Within ωB97M-V//r2SCAN+rVV10, the reaction SiH2* → Si* + H2(g) (elimination from an adsorbed fragment; the group's H leaves with one of its own H atoms) bridging neighbouring atoms of two dimers in one row (Si and Si) on otherwise H-terminated Si(001)-(2×1) (lateral cell area of 2.36 nm²) (remark: not checked against measurements) is found to have an energy of reaction to the separated products of 1.46 eV, a ΔE_r to the adsorbed product state, prior to desorption of 1.43 eV and a desorption energy of the volatile product of 0.03 eV.
The etch step (*NH)(*O)2SiF + H(g) → (*O)2SiHF + *NH• (H• breaking the Si-N back bond, from the Si side; NH in place of one of the site's O neighbours) on α-cristobalite SiO₂(101) with 4.9 single Si-OH groups per nm² (A = 1.63 nm² per surface cell) was studied in ωB97M-V//r2SCAN+rVV10 with a CCSD(T) cluster correction (remark: not checked against measurements; the product is barely a minimum), where its E(product) − E(separated reactants) equals 1.71 eV.
The reaction Ta(NMe2)5 → TaC8H24N4* + C2H6N* (Ta(NMe2)5 = pentakis(dimethylamido)tantalum) on bare Mo(110) (1.12 nm² cell) was studied in r2SCAN+rVV10 (remark: not checked against measurements), where its ΔE_r for forming the adsorbed products from the non-interacting reactants, with the surface annealed equals -3.62 eV.
*NH₂N → *NHN + *H over Rh(111) was studied in rev-vdW-DF2 (remark: not checked against measurements), where its energy change of the surface reaction, each species adsorbed on its own equals 0.14 eV.
*CH₂C(CH₂)OH → *CH₂C(CH)OH + *H over Ni(111) was studied in optB88-vdW//rev-vdW-DF2 (remark: not checked against measurements), where its energy change of the surface reaction, each species adsorbed on its own equals -0.06 eV.
the dissociation of Ti(CH₃CH(CH₃)O)(NH₃)* into Ti(NH₃)* and CH₃CH(CH₃)O* on N/Ti-terminated TiN(100) was studied in r2SCAN+rVV10//rev-vdW-DF2 (remark: this method puts whole depositions too far uphill), where its energy change of the surface reaction, each species adsorbed on its own equals 1.41 eV.
Within optB88-vdW//rev-vdW-DF2, the reaction CH3CN* → CH2CN* + H* on Cu(111) (remark: not checked against measurements) is found to have an energy change of the surface reaction, each species adsorbed on its own of 0.60 eV.
dissociation of adsorbed CCHC into CCC* and H* on Al-terminated Al₃Ta(110) was studied in RPBE//rev-vdW-DF2 (remark: not checked against measurements), where its energy change of the surface reaction, each species adsorbed on its own equals 0.11 eV.
the reaction SiHF3* → SiF3* + H* on Si-terminated tetragonal WSi2(112) was studied in optB88-vdW//rev-vdW-DF2 (remark: not checked against measurements), where its energy change of the surface reaction, each species adsorbed on its own equals -1.07 eV.
the reaction IrCp(CO)2* → IrCp(CO)* + CO* on Ir(111) was studied in RPBE//rev-vdW-DF2 (remark: this method puts whole depositions too far uphill), where its energy change of the surface reaction, each species adsorbed on its own equals -0.88 eV.
Within rev-vdW-DF2, dissociation of adsorbed CH₂C(CH₂)NH₂ into CH₂C(CH₂)NH* and H* on Si-terminated NiSi₂(111) (remark: not checked against measurements) is found to have an energy change of the surface reaction, each species adsorbed on its own of -0.28 eV.
Within rev-vdW-DF2, the reaction Ru(acac)(CO)* → Ru(acac)* + CO* on Ru(10-11) (acac: acetylacetonate) (remark: this method puts whole depositions too far uphill; close to its periodic image, so may depend on the cell's size) is found to have an energy change of the surface reaction, each species adsorbed on its own of 0.08 eV.
the surface reaction P2* → 2 P* over the Si-terminated (110) plane of Mo₃Si was studied in r2SCAN+rVV10//rev-vdW-DF2 (remark: not checked against measurements; a bond is so stretched that an adsorbate may be little more than its pieces), where its energy change of the surface reaction, each species adsorbed on its own equals -0.32 eV.
Within optB88-vdW//rev-vdW-DF2, the reaction Ni(CH2CHCH2)* → Ni(CH2CHCH)* + H* on Ni-terminated δ-Ni2Si(100) (axes b < a < c) (remark: this method puts whole depositions too far uphill) is found to have an energy change of the surface reaction, each species adsorbed on its own of 0.61 eV.
The reaction O-H* + HfCp(NMe2)3 → O-Hf(C5H5)(NMe2)2* + HNMe2 (HfCp(NMe2)3 = (cyclopentadienyl)tris(dimethylamido)hafnium) at a full inhibitor layer of pyrrole (bound by pyrrole + OH* → C4H4N* + H2O; 3.3 per nm²), less one molecule per cell, on amorphous HfO₂ surface with an OH density of 6.7 nm⁻² (slab cell with a surface area of 1.19 nm²) was studied in optB88-vdW//r2SCAN+rVV10 (remark: not checked against measurements; one patch of a glass that a learned potential made; the separated products may be too high), where its overall energy change of reaction from isolated reactants to isolated products equals -1.26 eV.
Within rev-vdW-DF2, the reaction TiF₄* + SiH₃* → TiF₃* + SiH₃F* on the Si-terminated C54-TiSi₂(111) surface (remark: this method puts whole depositions too far uphill) is found to have an energy change of the surface reaction, each species adsorbed on its own of -0.19 eV.
Within RPBE//rev-vdW-DF2, the CH₃NH* → CH₃N* + H* step on the Si-terminated RhSi(011) slab (MnP prototype, axes b < a < c) (remark: not checked against measurements) is found to have an energy change of the surface reaction, each species adsorbed on its own of 1.28 eV.
Within r2SCAN+rVV10, the reaction Si-H + H2O → Si-OH + H2 of one molecule with one Si-H bond in hydrogenated a-SiCN containing 39 atom % H (Si₃₆N₂₂C₂₈H₅₄ supercell) (on average for 3 bonds taken as representative) (remark: this method missed its lab check on reaction energies; the glass is a bond-switching model) is found to have a reaction energy (relative to the gas-phase molecule and pristine glass, by-product in the gas phase, negative if exothermic) of -1.06 eV.
Within r2SCAN+rVV10, the reaction Ru(EtCp)2 → C14H17Ru* + H* (by C-H scission, and then H2O leaves to the gas; Ru(EtCp)2 = bis(ethylcyclopentadienyl)ruthenium) at a full inhibitor layer of aniline (bound by aniline + OH* → C6H6N* + H2O; 3.6 per nm²), less one molecule per cell, on w-CoO(0001) with a bridging OH density of 5.7 × 10¹⁴ cm⁻² (Co native oxide model) (slab cell with a surface area of 1.40 nm²) (remark: not checked against measurements; other bonds change too; the reference layer relaxed to a lower form) is found to have a ΔE_r for forming the adsorbed products from the non-interacting reactants of 0.60 eV and an overall energy change of reaction from isolated reactants to isolated products of 1.99 eV.
Within HSE06-D3(BJ)//r2SCAN+rVV10, the reaction SiH2(g) → SiH2* (addition to dangling bonds; the Si atom bridges the two sites) at the two atoms of one dimer (bare Ge and bare Ge) on bare silicon (001) wafer surface, 2×1 reconstructed (lateral cell area of 2.36 nm²) (remark: not checked against measurements; a structure isn't fully relaxed) is found to have an energy of the product relative to the separated reactants of -3.20 eV.
Within optB88-vdW//rev-vdW-DF2, dissociation of adsorbed CH₃ into CH₂* and H* on Al-terminated RuAl(100) (remark: not checked against measurements) is found to have an energy change of the surface reaction, each species adsorbed on its own of 0.70 eV.
Within HSE06-D3(BJ)//r2SCAN+rVV10, the reaction O-H* + Hf(MeCp)2Me(OMe) → O-Hf(MeCp)2(OMe)* + CH4 (Hf(MeCp)2Me(OMe) = methoxo(methyl)bis(methylcyclopentadienyl)hafnium) on β-Si₃N₄(0001) with 6.0 OH/nm² and 6.0 NH/nm² (slab cell with a surface area of 1.50 nm²) (remark: not checked against measurements; the slab has a lower form) is found to have a ΔE_r for forming the adsorbed products from the non-interacting reactants of -2.64 eV, an overall energy change of reaction from isolated reactants to isolated products of -2.44 eV, a reaction energy from the separated reactants to the separated products, with the surface annealed of -2.51 eV and a ΔE_des (gaseous product) of 0.20 eV.
MoOCl_ads → MoCl_ads + O_ads on silicon-terminated tetragonal MoSi₂(112) was studied in r2SCAN+rVV10//rev-vdW-DF2 (remark: this method puts whole depositions too far uphill), where its energy change of the surface reaction, each species adsorbed on its own equals 0.00 eV.
Within HSE06-D3(BJ)//r2SCAN+rVV10, the reaction O-H* + MoO2Cl2 → O-MoO2Cl* + HCl on 4H-SiC(0001) with 1 ML of OH (one atop each surface Si) (slab cell with a surface area of 0.98 nm²) (remark: not checked against measurements; on the hexagonally stacked one of this polytype's two terraces) is found to have a ΔE_r for forming the adsorbed products from the non-interacting reactants of -0.78 eV, an overall energy change of reaction from isolated reactants to isolated products of -0.44 eV and a ΔE_des (gaseous product) of 0.34 eV.
The etch step *WOCl2 + *Cl → WOCl3(g) (the W is an adatom, and takes Cl from the terrace) on W(110) with 3.5×10¹⁴ cm⁻² Cl adsorbed on the terrace (A = 1.13 nm² per surface cell) was studied in rev-vdW-DF2//r2SCAN+rVV10 (remark: not checked against measurements; the product is barely a minimum), where its reaction energy with the products still adsorbed equals 0.54 eV.
Within RPBE//rev-vdW-DF2, the reaction Mo(NH2)F5* → Mo(NH)F5* + H* on Mo/N-terminated β-Mo2N(001) (remark: this method puts whole depositions too far uphill) is found to have an energy change of the surface reaction, each species adsorbed on its own of 0.05 eV.
the bond-breaking step that turns adsorbed CH₃NHCH into adsorbed CH₃NHC plus hydrogen adatom on Al/Co-terminated CoAl(110) was studied in r2SCAN+rVV10//rev-vdW-DF2 (remark: not checked against measurements; the slab's lower magnetic state isn't used), where its energy change of the surface reaction, each species adsorbed on its own equals -1.00 eV.
Within optB88-vdW//rev-vdW-DF2, the reaction Si2H6* → 2 SiH3* on Si-terminated PtSi(011) (axes b < a < c) (remark: not checked against measurements) is found to have an energy change of the surface reaction, each species adsorbed on its own of -1.50 eV.
Within r2SCAN+rVV10//rev-vdW-DF2, the bond-breaking step that turns adsorbed SiHI₃ into adsorbed SiHI₂ plus iodine adatom on Ni/Si-terminated NiSi(111) (remark: not checked against measurements) is found to have an energy change of the surface reaction, each species adsorbed on its own of -1.83 eV.
The reaction Y-O + H2O → Y-OH + H-O of one molecule with one Y-O bond in amorphous Y2Si2O7 (at one 2.26 Å bond picked for a low product, with the attacked Y bonded to 8 O, and the leaving O to 1 Si and 2 Y at angles of 98° and 141° to the bond) was studied in r2SCAN on r2SCAN+rVV10 geometries (remark: the same calculation in r2SCAN+rVV10 missed its lab check on reaction energies; a learned potential made the glass; other bonds change too; the search is unsure in glasses with a metal; the attacked bond doesn't fully break), where its energy of the product minus that of the free molecule plus the empty glass equals -1.49 eV.